Calculated properties

RbICl6 (C2/c) | r2SCAN+rVV10 | dE_g/dP: -89.3 meV/GPa | calculated band gap volume deformation potential: 1.34 eV | calculated derivative of the smallest direct gap with respect to ln V: 0.84 eV | hydrostatic bulk modulus: 15.0 GPa
BaCu2(PO4)2 (P-1) | r²SCAN | dE_g/dP: -27.5 meV/GPa | calculated band gap volume deformation potential: 1.52 eV | calculated derivative of the smallest direct gap with respect to ln V: 1.46 eV | d ln M/d ln V: 0.02 | hydrostatic bulk modulus: 55.3 GPa
orthorhombic KBC4O8 (Cmcm, No. 63) | r²SCAN | dE_g/dP: -57.3 meV/GPa | calculated band gap volume deformation potential: 0.83 eV | calculated derivative of the smallest direct gap with respect to ln V: 0.79 eV | hydrostatic bulk modulus: 14.5 GPa
trigonal Bi2Mg2Eu (P-3m1, No. 164) | r2SCAN+rVV10 | dE_g/dP: -50.6 meV/GPa | calculated band gap volume deformation potential: 1.99 eV | calculated derivative of the smallest direct gap with respect to ln V: 1.63 eV | d ln M/d ln V: 0.02 | hydrostatic bulk modulus: 39.4 GPa